DFT results

[r2SCAN+U] monoclinic CoCa2F6 (P2_1/c): mean Bader basin volume V_Bader of Ca = 11.8 Å³, mean Bader basin volume V_Bader of Co = 8.9 Å³, mean Bader basin volume V_Bader of F = 15.1 Å³
[r2SCAN+rVV10] triclinic C17H13ClCuN2O6 (P-1): mean Bader basin volume V_Bader of N = 12.0 Å³, mean Bader basin volume V_Bader of H = 6.1 Å³, mean Bader basin volume V_Bader of Cu = 10.0 Å³, mean Bader basin volume V_Bader of C = 10.4 Å³, mean Bader basin volume V_Bader of O = 16.0 Å³, mean Bader basin volume V_Bader of Cl = 5.4 Å³
[r2SCAN] Rb2KTlF4 (P2/m): mean Bader basin volume V_Bader of Rb = 25.6 Å³, mean Bader basin volume V_Bader of K = 20.1 Å³, mean Bader basin volume V_Bader of Tl = 29.5 Å³, mean Bader basin volume V_Bader of F = 17.4 Å³
[r2SCAN] tetragonal Ga2AuLa5 (I4/mcm): mean Bader basin volume V_Bader of La = 28.4 Å³, mean Bader basin volume V_Bader of Au = 38.3 Å³, mean Bader basin volume V_Bader of Ga = 29.5 Å³
[r2SCAN] tetragonal Pt6NbMg (P4/mmm): mean Bader basin volume V_Bader of Mg = 5.1 Å³, mean Bader basin volume V_Bader of Nb = 11.3 Å³, mean Bader basin volume V_Bader of Pt = 17.8 Å³
[r2SCAN+U] tetragonal cobalt sulfate (I-4): mean Bader basin volume V_Bader of Co = 11.9 Å³, mean Bader basin volume V_Bader of S = 3.5 Å³, mean Bader basin volume V_Bader of O = 17.6 Å³
[r2SCAN] orthorhombic Ag2SrAsS4 (I222): mean Bader basin volume V_Bader of Ag = 21.0 Å³, mean Bader basin volume V_Bader of Sr = 19.8 Å³, mean Bader basin volume V_Bader of As = 16.4 Å³, mean Bader basin volume V_Bader of S = 26.8 Å³
[r2SCAN] orthorhombic Zn10YCa (Pmmm): mean Bader basin volume V_Bader of Ca = 14.2 Å³, mean Bader basin volume V_Bader of Y = 16.6 Å³, mean Bader basin volume V_Bader of Zn = 17.0 Å³
[r2SCAN] tetragonal Zn4Ni5 (I4/mmm): mean Bader basin volume V_Bader of Ni = 11.6 Å³, mean Bader basin volume V_Bader of Zn = 11.6 Å³
[r2SCAN] tetragonal Zn4Ag2Ca (I4/mmm): mean Bader basin volume V_Bader of Ca = 13.8 Å³, mean Bader basin volume V_Bader of Ag = 19.5 Å³, mean Bader basin volume V_Bader of Zn = 17.2 Å³
[r2SCAN] orthorhombic AlZnIr2Y2 (Ibam): mean Bader basin volume V_Bader of Y = 15.5 Å³, mean Bader basin volume V_Bader of Ir = 32.1 Å³, mean Bader basin volume V_Bader of Zn = 13.8 Å³, mean Bader basin volume V_Bader of Al = 6.8 Å³
[r2SCAN+rVV10] monoclinic V2CrNa3Te6 (C2/m): mean Bader basin volume V_Bader of Na = 9.9 Å³, mean Bader basin volume V_Bader of Cr = 12.3 Å³, mean Bader basin volume V_Bader of V = 12.5 Å³, mean Bader basin volume V_Bader of Te = 40.4 Å³
[r2SCAN+U] monoclinic MnCePb2O6 (C2/m): mean Bader basin volume V_Bader of Pb = 20.2 Å³, mean Bader basin volume V_Bader of Ce = 15.0 Å³, mean Bader basin volume V_Bader of Mn = 6.7 Å³, mean Bader basin volume V_Bader of O = 12.5 Å³
[r2SCAN] LiCaGdS3 (C2/m): mean Bader basin volume V_Bader of Li = 3.7 Å³, mean Bader basin volume V_Bader of Ca = 14.0 Å³, mean Bader basin volume V_Bader of Gd = 16.2 Å³, mean Bader basin volume V_Bader of S = 31.8 Å³
[r2SCAN] orthorhombic niobium pyrophosphate (Pca2_1): mean Bader basin volume V_Bader of Nb = 10.4 Å³, mean Bader basin volume V_Bader of P = 2.8 Å³, mean Bader basin volume V_Bader of O = 17.3 Å³
[r2SCAN] Ac3Al5SnO14 (P321): mean Bader basin volume V_Bader of Al = 3.5 Å³, mean Bader basin volume V_Bader of Ac = 21.7 Å³, mean Bader basin volume V_Bader of Sn = 9.6 Å³, mean Bader basin volume V_Bader of O = 15.3 Å³
[r2SCAN] hexagonal Zn3CuRh2Hf3 (P-62m): mean Bader basin volume V_Bader of Hf = 13.9 Å³, mean Bader basin volume V_Bader of Rh = 21.4 Å³, mean Bader basin volume V_Bader of Cu = 15.4 Å³, mean Bader basin volume V_Bader of Zn = 15.2 Å³
[r2SCAN] tetragonal VSrH2O (I4/mcm): mean Bader basin volume V_Bader of Sr = 16.4 Å³, mean Bader basin volume V_Bader of V = 10.8 Å³, mean Bader basin volume V_Bader of O = 13.3 Å³, mean Bader basin volume V_Bader of H = 8.1 Å³
[r2SCAN] orthorhombic TlAu5K3 (Imma): mean Bader basin volume V_Bader of K = 20.9 Å³, mean Bader basin volume V_Bader of Au = 28.1 Å³, mean Bader basin volume V_Bader of Tl = 33.8 Å³
[r2SCAN] Ag2AuBi (P4/mmm): mean Bader basin volume V_Bader of Ag = 18.3 Å³, mean Bader basin volume V_Bader of Au = 22.3 Å³, mean Bader basin volume V_Bader of Bi = 22.8 Å³
[r2SCAN] tetragonal NbGaSr2O6 (I4/m): mean Bader basin volume V_Bader of Sr = 15.6 Å³, mean Bader basin volume V_Bader of Ga = 6.8 Å³, mean Bader basin volume V_Bader of Nb = 8.6 Å³, mean Bader basin volume V_Bader of O = 12.7 Å³
[r2SCAN] trigonal Ca6N3Br2Cl (P-3m1): mean Bader basin volume V_Bader of Ca = 13.2 Å³, mean Bader basin volume V_Bader of N = 21.5 Å³, mean Bader basin volume V_Bader of Br = 32.8 Å³, mean Bader basin volume V_Bader of Cl = 29.1 Å³
[r2SCAN+rVV10] monoclinic UAu2Rb2Te4 (C2/m): mean Bader basin volume V_Bader of Rb = 28.9 Å³, mean Bader basin volume V_Bader of Au = 28.8 Å³, mean Bader basin volume V_Bader of U = 21.9 Å³, mean Bader basin volume V_Bader of Te = 42.4 Å³
[r2SCAN+rVV10] Cs3NaNp2S6 (C2/m): mean Bader basin volume V_Bader of Cs = 35.7 Å³, mean Bader basin volume V_Bader of Na = 9.7 Å³, mean Bader basin volume V_Bader of Np = 19.5 Å³, mean Bader basin volume V_Bader of S = 32.8 Å³